Calculated properties

Calculations on the transition-state structure for O diffusing into TiSi(210) (Si/Ti termination) (axes b < c < a, the most weakly bound atom of an adsorbed layer of 5.1 O atoms/nm² (5 per cell), with the others left on the surface, between its most stable site up to 2.15 Å deep and that 2.15 to 4.3 Å deep) with rev-vdW-DF2 yield a height of O above the clean surface's top atoms of -2.95 Å, a distance from O to the nearest Si of 1.68 Å, a distance from O to the nearest Ti of 1.92 Å, a distance from O to the nearest other O of the layer of 3.77 Å and a Bader charge of O of -1.51 e. With rev-vdW-DF2, we obtain for interstitial oxygen just below the Al/Rh-terminated (110) surface of RhAl (1.3 O atoms/nm², most stable site up to 2.15 Å deep) a height of O above the clean surface's top atoms of -1.44 Å, a distance from O to the nearest Al of 1.80 Å, a distance from O to the nearest Rh of 2.03 Å and a Bader charge of O of -1.36 e.